Calculations on SC16 GaAs [Pa-3] (-3% uniaxial strain along [111]) with vdW-DF-cx yield a calculated E_gap of 0.00 eV. In experiments on unstrained GaAs (phase not stated), the band gap is 1.42 eV (crystalline material).

With HSE06, we obtain for MoLuN3 [Ama2] a calculated E_gap of 1.96 eV.